| compound | symmetry | system | theory | remark | result |
|---|---|---|---|---|---|
| (100) tetragonal ordered Hf0.5Zr0.5Ga surface | I-4m2 | 9.6 Å thick | DFT (r2SCAN) | - | electron work function 3.95 eV |
| Ni5Ga4Al | P4/mmm | (110) surface, 8.2 Å film | DFT (LDA) | doubtful: it includes the strain energy of another functional's geometry | surface energy γ 1.56 J/m² |
| Eu3Bi2S4F4 | I4/mmm | sheet, 1 layer | HSE06+D3(BJ) | - | calculated energy band gap 0.00 eV |
| B1 zirconium mononitride | - | Pt-for-Zr substitution (PtZr), 1 in every 27 substituted | r²SCAN+D3(BJ)-ATM | - | near-Fermi-level density of states (DOS, window half-width ≈ 0.4 eV) 0.279 states/eV per atom |